{"compound": "substitutional hydrogen on an oxygen site, H_O, in amorphous indium gallium zinc oxide (In:Ga:Zn = 1:3:6)", "system": "mean across sites", "method": "DD-PBE0", "remark": "a learned potential made the glass; not checked against measurements", "lowest activation energy for one-step transfer of H from metal to oxygen forming OH, charge +1 [eV]": 1.32, "lowest barrier for a single H hop between metal atoms, charge state +1 [eV]": 1.49}
{"compound": "clean germanium-terminated silicon (001) surface, 2×1", "system": "reaction Al (second layer) + Ge (top layer) → Al (top layer) + Ge (second layer) (direct exchange between the top two layers; the two bonded atoms swap places directly, with no adatom or vacancy to help), slab model with a 2.36 nm² lateral cell", "method": "RPBE//r2SCAN+rVV10", "remark": "not checked against measurements", "activation barrier from an intermediate [eV]": 0.93, "energy barrier of the reverse step [eV]": 1.44}
{"compound": "clean Si(001)-(2×1) under +3.0% biaxial strain", "system": "reaction In (adatom) + Si (top layer) → In (top layer) + Si (adatom) (incorporation of an adatom), slab model with a 2.51 nm² lateral cell", "method": "r2SCAN+rVV10", "remark": "a bare dimer is flat rather than buckled in some state; on this stretched face a flat dimer may be lower", "mean length of the bonds between the indium adatom and neighbouring substrate atoms [Å]": 2.94, "average distance from the top-layer In atom to its bonded host neighbors [Å]": 2.58}
{"compound": "CuAu-ordered GaAlAs2", "system": "Al-site Pt (Pt_{Al}), chemically ordered alloy", "method": "DD-RSH-CAM", "dNN(Pt–As) at q = -2 [Å]": 2.42, "Pt dopant offset from the lattice site at q = -2 [Å]": 0.08}
{"compound": "phosphorus-doped oxide (PSG) with 1 P per 8 Si (Si32P4O74 cell)", "system": "reaction P-O + NH3 → P-NH2 + H-O of one molecule with one P-O bond, transition state of attack on P bonded to 4 O at one representative 1.57 Å bond, leaving O bonded to 1 P and 1 Si, 134° bond angle at that O", "method": "r2SCAN+rVV10", "remark": "the glass is a bond-switching model; the highest of 2 saddles; the H passes by way of another atom; a higher saddle may lie on the way", "atoms-in-molecules (AIM) charge on the P undergoing attack [e]": 3.70, "partial charge (Bader) on the leaving O [e]": -1.58, "Bader effective charge of the N atom originating from the molecule [e]": -1.40, "Bader charge of the transferred hydrogen [e]": 0.57}
{"compound": "gaseous Ni(CO)", "system": "name: carbonylnickel", "method": "binary-encounter-Bethe (BEB) theory on Hartree-Fock orbitals with an ωB97M-V threshold", "remark": "not checked against measurements; its ionization threshold is unsure; Hartree-Fock's electronic state may differ from DFT's", "total ionisation cross section σ_ion for 50 eV electrons [Å²]": 5.60, "total ionisation cross section σ_ion for 70 eV electrons [Å²]": 6.32, "total ionisation cross section σ_ion for 100 eV electrons [Å²]": 6.66, "total ionisation cross section σ_ion for 200 eV electrons [Å²]": 6.20, "total ionisation cross section σ_ion for 500 eV electrons [Å²]": 4.30, "total ionisation cross section σ_ion for 1000 eV electrons [Å²]": 2.82}
{"compound": "NiAl", "space_group": "Pm-3m", "system": "Mn migration by the vacancy mechanism, on Ni's site, paired with a vacancy of Ni", "method": "RPBE on r2SCAN geometries", "magnetic moment of Mn in the lowest-energy state [Bohr magnetons]": 2.53}
{"compound": "Ge-doped t-ZrO2 (P42/nmc, 6.25% Ge on cation sites)", "system": "epitaxially strained to the (111) plane of the polar phase at 0% biaxial strain, in its own lowest-energy orientation, single Zr30Ge2O64 SQS", "method": "r2SCAN+rVV10", "theoretical density [g cm⁻³]": 6.041, "effective frequency of the polar phonons [cm-1]": 232}
{"compound": "gaseous WH6⁺", "system": "doublet, rearranged, cation of: tungsten hexahydride", "method": "ωB97X-D3(BJ)", "Hirshfeld charge q(W) [e]": 0.76, "least positive Hirshfeld partial charge among the hydrogen atoms [e]": -0.03, "Hirshfeld charge of the most positive hydrogen atom [e]": 0.09, "Hirshfeld spin population on the W atom": 0.94, "lowest Hirshfeld spin population (Nα − Nβ) on one H atom": 0.00, "maximum Hirshfeld spin population on a single H atom": 0.02}
{"compound": "β-ZrF4(100)", "system": "reaction Zr* + 4 F* + Si(CH3)3(OCH3)(g) → Zr vacancy + ZrF3(OCH3)(g) + SiF(CH3)3(g) at a top Zr atom (originally bonded to 6 F), 1.54 nm² cell", "method": "ωB97M-V//r2SCAN+rVV10", "remark": "r2SCAN+rVV10 missed its lab check on which materials etch", "overall reaction energy per atom removed [eV]": 3.33}
{"compound": "clean Si(100)-p(2×2) with buckled dimers", "system": "C atom (bonded to O and Co; one of 2 alike) of intact adsorbed CoCp(CO)2, areal coverage of 0.85 per square nanometer", "method": "r2SCAN ΔSCF on r2SCAN+rVV10 geometries", "remark": "its lab check passed, but had no case like this; partly dissociated, with a bond stretched by over 18%; less sure, as electrons probably drifted into a level that the hole pulls down", "C 1s core-level binding energy (CLBE, from the surface's pre-adsorption vacuum level, aligned to one measured peak) [eV]": 292.25}
{"compound": "C adsorbed on free-standing monolayer 1T-PtSe2", "method": "hybrid DFT (HSE06)", "remark": "depends on the cell's size; the same atoms are lower as another defect; a hybrid suits the metal reservoir poorly; not checked against measurements", "formation energy when neutral (from graphite) [eV]": 4.48}